Calculated properties

ScIn (P4/mmm), Zr substituting for Sc, 1 in 16; PBEsol; ΔE_sub: 0.3 eV